Calculated properties

crystal; functional; result
cubic HoTl(110)/rock-salt HgPo(110) interface, lattice match 2; r2SCAN+rVV10; "work of separation (WoS) 1.84 J/m²; shortest film–substrate distance 3.02 angstrom; contact potential -1.05 eV"
ZnS₀.₃₁₂₅Se₀.₁₈₇₅Te₀.₅–GaAs heterointerface, pseudomorphic on GaAs(110); HSE06+SOC; "valence band offset of the first layer with respect to the second layer -0.370 eV; calculated E_g(first layer) 2.12 eV; calculated E_g(second layer) 1.30 eV"